Within r2SCAN+rVV10, PhSH adsorbed on bare RuO2(110) (coverage 0.85 per nm², intact) (remark: the slab's magnetism is unchecked; the slab's magnetism is probably much exaggerated; at best metastable, as a reacted form is lower in r2SCAN+rVV10) is found to have a shortest bond length between an S atom of the adsorbate and an Ru atom of the surface of 2.46 Å, a length of the shortest S-H···O H-bond, measured from the adsorbate H atom to the acceptor of 1.99 Å, a largest change in sulfur-hydrogen bond length on adsorption of 0.026 Å, a largest change in sulfur-carbon bond length on adsorption of 0.013 Å and a largest change in carbon-carbon bond length on adsorption of 0.010 Å. BuSH adsorbed on bare RuAl(110) (coverage 1.00 per nm², intact) was studied in r2SCAN+rVV10 (remark: at best metastable, as a reacted form is lower in r2SCAN+rVV10), where its shortest bond length between an S atom of the adsorbate and an Ru atom of the surface equals 2.29 Å, its largest change in sulfur-carbon bond length on adsorption equals 0.030 Å, its largest change in carbon-hydrogen bond length on adsorption equals 0.024 Å and its largest change in sulfur-hydrogen bond length on adsorption equals 0.019 Å. Within rev-vdW-DF2, SO2 adsorbed on bare Ru(0001) (coverage 0.99 per nm², intact) is found to have a shortest bond length between an S atom of the adsorbate and an Ru atom of the surface of 2.36 Å.